Calculated properties

HSE06 run on NbMoPt2Al4 (space group Pmm2, no. 25), neutral vacant Mo site (Va_Mo), supercell size: 32 atoms finished: density of states within about 0.4 eV of the Fermi energy = 0.391 states/eV per atom
r2SCAN run on SrPdZnGa (space group R3m, no. 160) finished: density of states within about 0.4 eV of the Fermi energy = 0.422 states/eV per atom
v2-sregTM run on diplatinum silicide (Pt2Si) (space group I4/mmm, no. 139), Re atom occupying a Si lattice site (Re_Si), 1-in-8 replacement finished: density of states within about 0.4 eV of the Fermi energy = 0.354 states/eV per atom, spin polarization near the Fermi level = 13.59 %, cell spin magnetic moment = 1.937 Bohr magnetons, max. atomic spin moment m_s = 1.463 Bohr magnetons
r2SCAN+rVV10 run on ZrNiCu4 (space group F-43m) finished: density of states within about 0.4 eV of the Fermi energy = 0.462 states/eV per atom